Formula & Space group & System & Method & Remark & Result \\
\hline
ordered Hf$_{0.5}$Zr$_{0.5}$O$_2$ & No. 7 & point defect C$_{O}$, on the O site with 2 Hf + 2 Zr neighbours at a mean 2.19 Å, net spin 1 μB at charge +3 and 0 μB at charge +2 & DD-r2SCAN & it has rearranged away from the named sites; the host also self-traps holes; such barriers missed their lab check, and real ones can be far lower & classical h⁺ capture barrier (CCD curve crossing, q$_{initial}$ = +2) 1.04 eV; Marcus barrier height for hole trapping at the defect with charge +2 1.05 eV \\
OZn & - & nearest-neighbor Si$_{Zn}$–H$_{i}$ pair, net spin 1 μB at charge +2 and 0 μB at charge +1 & hybrid DFT (HSE06) & one charge is never the lowest (negative U); the pair isn't bound at some charges; such barriers missed their lab check, and real ones can be far lower & classical electron capture barrier at charge +2 from the configuration coordinate diagram 0.02 eV; nonradiative electron capture barrier in the Marcus approximation, charge state +2 before capture 0.00 eV; classical h⁺ capture barrier (CCD curve crossing, q$_{initial}$ = +1) 0.02 eV; Marcus barrier height for hole trapping at the defect with charge +1 0.01 eV \\
alpha-Al2O3 & R-3c & C on Al's site next to a vacancy of O, net spin 2 μB at charge -1 and 1 μB at charge -2 & DFT (r2SCAN) & the same atoms are lower as another defect; it has rearranged away from the named sites; from an extrapolated curve; such barriers missed their lab check, and real ones can be far lower & classical h⁺ capture barrier (CCD curve crossing, q$_{initial}$ = -2) 0.89 eV \\
monoclinic HfO$_2$ & No. 14 & point defect W$_{i}$, net spin 0 μB at charge +2 and 1 μB at charge +1 & DFT (r2SCAN) & the carrier changes its orbital on the way; from an extrapolated curve; such barriers missed their lab check, and real ones can be far lower & classical electron capture barrier at charge +2 from the configuration coordinate diagram 0.01 eV \\
GaSb & - & point defect V$_{Sb}$, net spin 1 μB at charge 0 and 0 μB at charge -1 & HISS & one charge is never the lowest (negative U); the same atoms are lower as another defect; one vibration describes it poorly; such barriers missed their lab check, and real ones can be far lower & classical electron capture barrier at charge 0 from the configuration coordinate diagram 0.00 eV \\
hexagonal La2O3 & P-3m1 & Sn on La's site, net spin 0 μB at charge +1 and 1 μB at charge 0, in a metastable form at charge +1 & HISS & one charge is never the lowest (negative U); such barriers missed their lab check, and real ones can be far lower & classical electron capture barrier at charge +1 from the configuration coordinate diagram 0.11 eV; nonradiative electron capture barrier in the Marcus approximation, charge state +1 before capture 0.13 eV \\
InP & - & point defect Re$_{In}$, net spin 2 μB at charge +2 and 1 μB at charge +1 & DD-r2SCAN & such barriers missed their lab check, and real ones can be far lower & classical h⁺ capture barrier (CCD curve crossing, q$_{initial}$ = +1) 0.09 eV; Marcus barrier height for hole trapping at the defect with charge +1 0.08 eV \\
m-O$_2$Zr & - & point defect Au$_{Zr}$, net spin 0 μB at charge +1 and 1 μB at charge 0 & DD-r2SCAN & one charge is never the lowest (negative U); the carrier changes its orbital on the way; one vibration describes it poorly; the host also self-traps holes; such barriers missed their lab check, and real ones can be far lower & classical h⁺ capture barrier (CCD curve crossing, q$_{initial}$ = 0) 0.30 eV \\
diamond cubic Si & Fd-3m & Tc on Si's site, net spin 1 μB at charge 0 and 0 μB at charge -1 & DD-r2SCAN & from an extrapolated curve; such barriers missed their lab check, and real ones can be far lower & classical h⁺ capture barrier (CCD curve crossing, q$_{initial}$ = -1) 0.65 eV \\
cassiterite (O$_2$Sn) & - & point defect N$_{O}$, net spin 0 μB at charge +5 and 1 μB at charge +4 & DFT (r2SCAN) & it has rearranged away from the named sites; the same atoms are lower as another defect; an unsure charge correction; one charge would lose its carrier to a band; the carrier changes its orbital on the way; such barriers missed their lab check, and real ones can be far lower & classical h⁺ capture barrier (CCD curve crossing, q$_{initial}$ = +4) 0.70 eV \\
GaInO$_4$Zn & No. 10 & nearest-neighbor Hf$_{In}$–V$_{Ga}$ pair, with its cations ordered, on the In site with 6 O neighbours at a mean 2.19 Å, net spin 1 μB at charge +1 and 2 μB at charge 0, in a metastable form at charge +1 & DFT (r2SCAN) & may be a broken-symmetry spin state; one charge is never the lowest (negative U); one charge would lose its carrier to a band; such barriers missed their lab check, and real ones can be far lower & classical h⁺ capture barrier (CCD curve crossing, q$_{initial}$ = 0) 0.16 eV \\
β-Si3N4 & P63/m & C on Si's site next to Hf on Si's site, net spin 1 μB at charge +1 and 0 μB at charge 0, in a metastable form at charge +1 & HISS & such barriers missed their lab check, and real ones can be far lower & classical h⁺ capture barrier (CCD curve crossing, q$_{initial}$ = 0) 0.03 eV; Marcus barrier height for hole trapping at the defect with charge 0 0.03 eV \\
wurtzite AlN & P63mc & O on N's site, net spin 1 μB at charge 0 and 0 μB at charge -1 & HISS & one charge is never the lowest (negative U); one vibration describes it poorly; such barriers missed their lab check, and real ones can be far lower & classical electron capture barrier at charge 0 from the configuration coordinate diagram 0.11 eV; nonradiative electron capture barrier in the Marcus approximation, charge state 0 before capture 0.04 eV \\
4H-CSi & No. 186 & scandium incorporated on the silicon sublattice next to vanadium incorporated on the silicon sublattice, on the quasi-cubic site of Si and the quasi-cubic site of Si, net spin 1 μB at charge -1 and 2 μB at charge -2 & DD-r2SCAN & the pair isn't bound at some charges; such barriers missed their lab check, and real ones can be far lower & classical electron capture barrier at charge -1 from the configuration coordinate diagram 0.06 eV; nonradiative electron capture barrier in the Marcus approximation, charge state -1 before capture 0.06 eV \\
alpha-quartz SiO2 & P3221 & Ag on Si's site, net spin 1 μB at charge -2 and 0 μB at charge -3, in a metastable form at charge -2 & DFT (r2SCAN) & an unsure charge correction; one vibration describes it poorly; such barriers missed their lab check, and real ones can be far lower & classical electron capture barrier at charge -2 from the configuration coordinate diagram 0.02 eV; nonradiative electron capture barrier in the Marcus approximation, charge state -2 before capture 0.00 eV \\
beta-Ga$_2$O$_3$ & No. 12 & point defect Re$_{Ga}$, on the Ga site with 6 O neighbours at a mean 2.00 Å, net spin 0 μB at charge +4 and 1 μB at charge +3, in a metastable form at charge +4 & HISS & the carrier changes its orbital on the way; the host also self-traps holes; such barriers missed their lab check, and real ones can be far lower & classical h⁺ capture barrier (CCD curve crossing, q$_{initial}$ = +3) 0.05 eV; Marcus barrier height for hole trapping at the defect with charge +3 0.05 eV \\
CuAu-I ordered In$_{0.5}$Ga$_{0.5}$As & No. 115 & point defect Ta$_{Ga}$, net spin 0 μB at charge +2 and 1 μB at charge +1 & DD-r2SCAN & such barriers missed their lab check, and real ones can be far lower & classical electron capture barrier at charge +2 from the configuration coordinate diagram 0.32 eV; nonradiative electron capture barrier in the Marcus approximation, charge state +2 before capture 0.32 eV; classical h⁺ capture barrier (CCD curve crossing, q$_{initial}$ = +1) 0.00 eV; Marcus barrier height for hole trapping at the defect with charge +1 0.00 eV \\
rutile GeO$_2$ & No. 136 & point defect Co$_{Ge}$, net spin 1 μB at charge 0 and 0 μB at charge -1 & DFT (r2SCAN) & a lower electronic state was found; from an extrapolated curve; such barriers missed their lab check, and real ones can be far lower & classical h⁺ capture barrier (CCD curve crossing, q$_{initial}$ = -1) 0.02 eV \\
wurtzite GaN & P63mc & Ge on Ga's site next to a vacancy of N, net spin 1 μB at charge +1 and 0 μB at charge 0 & hybrid DFT (HSE06) & such barriers missed their lab check, and real ones can be far lower & classical electron capture barrier at charge +1 from the configuration coordinate diagram 0.01 eV; nonradiative electron capture barrier in the Marcus approximation, charge state +1 before capture 0.01 eV; classical h⁺ capture barrier (CCD curve crossing, q$_{initial}$ = 0) 1.80 eV; Marcus barrier height for hole trapping at the defect with charge 0 1.49 eV \\
hexagonal BN & - & point defect Mg$_{B}$, net spin 2 μB at charge +1 and 1 μB at charge 0 & hybrid DFT (HSE06) & it has rearranged away from the named sites; such barriers missed their lab check, and real ones can be far lower & classical h⁺ capture barrier (CCD curve crossing, q$_{initial}$ = 0) 0.09 eV; Marcus barrier height for hole trapping at the defect with charge 0 0.07 eV \\